When a surface Sn atom (bonded to 5 O, and to O of the adsorbate; 1.9 Å below the adsorbate-free surface's top heavy atom) beside reacted MoO2Cl2 (turned into Cl2FMoO2 (with F from the slab, on F and Sn)) on fluorinated (110) surface of rutile SnO2 with 4.7 terminal and 4.7 bridging F atoms per nm² (coverage 0.78 per nm²) is calculated with PBEsol ΔSCF on r2SCAN+rVV10 geometries (remark: its lab check passed, but had no case like this; other products may be lower), the Sn 3d5/2 relative binding energy (substrate line set to zero) is -0.16 eV.